We ran r2SCAN meta-GGA on CaSiAs2 in I-42d, #122 and found that its formation energy is -0.70 eV per atom.
When LiGeTaO5 in P2_1/c, #14 is calculated with r2SCAN meta-GGA, the highest phonon frequency is 972 cm-1, the highest longitudinal phonon frequency at gamma is 971 cm-1, the mean phonon frequency is 396 cm-1, the Debye temperature of the mean phonon frequency is 760 K, the widest phonon gap is 62 cm-1 and the zero point energy is 73.7 meV/atom.
When Ag2Ba2SbP in P-6m2, #187 (at 300 K) is calculated with r²SCAN+rVV10 (remark: These force constants put the top of the spectrum at 240 cm⁻¹, where frozen waves give 228, so the fit is doubtful), the lattice thermal conductivity is 1.9 W/(m K), the isotopically pure lattice thermal conductivity is 1.9 W/(m K), the lattice thermal conductivity in 100 nm grains is 1.5 W/(m K), the lattice thermal diffusivity is 1.3 mm²/s, the isochoric heat capacity is 1.41 MJ/(m³ K) and the heat capacity weighted anharmonic linewidth percent of frequency is 2.2.
When CaP (calcium phosphide) in P-62m, #189 is calculated with r2SCAN meta-GGA (remark: signs depend on the cell's orientation), the electrons' part of the Pockels coefficient (r11) is 0.36 pm/V.
We ran r²SCAN + spin-orbit coupling on electrons as charge carriers in BiOS in I4/mmm, #139 (remark: The undoped crystal's own electrons and holes change the coefficient by 10 μV/K or more up to 10¹⁸ per cm³ at 600 K and up to 10¹⁹ at 900 K, and the second set's often at heavier doping and lower temperature too. Those values hang on the gap, and on giving electrons and holes the same relaxation time. r2SCAN usually makes a gap too narrow. HSE06 gives these bands a gap of 0.92 eV) and found that its Seebeck coefficient at 300 K (doping 1e+18 per cm³) is -406 μV/K, its Seebeck coefficient at 300 K (doping 1e+19 per cm³) is -212 μV/K and its Seebeck coefficient at 300 K (doping 1e+20 per cm³) is -61 μV/K.
We ran r²SCAN + spin-orbit coupling on electrons as charge carriers in K3SiTe3 in C2/m, #12 and found that its highest power factor over relaxation time (300 K) is 6.2 ×10¹⁰ W/(m K² s), its highest power factor over relaxation time (600 K) is 15 ×10¹⁰ W/(m K² s) and its highest power factor over relaxation time (900 K) is 20 ×10¹⁰ W/(m K² s).
When electrons as charge carriers in CaLa2Te4 (calcium lanthanum telluride) in I-42d, #122 is calculated with HSE06 + spin-orbit coupling, the Seebeck coefficient at 300 K (doping 1e+18 per cm³) is -388 μV/K, the Seebeck coefficient at 300 K (doping 1e+19 per cm³) is -204 μV/K, the Seebeck coefficient at 300 K (doping 1e+20 per cm³) is -111 μV/K and the Seebeck coefficient at 300 K (doping 1e+21 per cm³) is -61 μV/K.
When hole carriers in wurtz-stannite ZnCu2SiS4 is calculated with HSE06 + spin-orbit coupling, the Seebeck coefficient at 300 K (doping 1e+18 per cm³) is 509 μV/K, the Seebeck coefficient at 300 K (doping 1e+19 per cm³) is 314 μV/K, the Seebeck coefficient at 300 K (doping 1e+20 per cm³) is 141 μV/K and the Seebeck coefficient at 300 K (doping 1e+21 per cm³) is 58 μV/K.